{"formula": "zinc-blende SiC", "case": "F_{C}, charge +3, no free-carrier scattering, 1e20 defects/cm³", "xc": "HSE06 (partly with r²SCAN force constants) + T-matrix and Boltzmann transport", "remark": "the same calculation in r2SCAN missed its lab check on dopants that give free carriers; the defect's scattering is probably a little low; rough, as a distortion around the defect is nearly unstable", "lattice thermal conductivity (LTC) at T = 200 K [W/mK]": 294, "lattice thermal conductivity (LTC) at T = 400 K [W/mK]": 184, "lattice thermal conductivity (LTC) at T = 600 K [W/mK]": 134}